{"formula": "B substituting for one Ti atom at a depth of 3.1 Å in Si/Ti-terminated TiSi(210)", "case": "cell axes ordered b < c < a, B displaced from the lattice site after relaxation", "xc": "rev-vdW-DF2", "remark": "metastable, as the impurity lies lower away from the site", "h_B above the clean-surface top atomic plane [Å]": -3.46, "off-site displacement of B [Å]": 1.04, "d_min(B–Si) [Å]": 1.96, "d_min(B–Ti) [Å]": 2.35, "partial charge on B from Bader analysis [e]": -1.46, "maximum host-atom displacement [Å]": 1.05}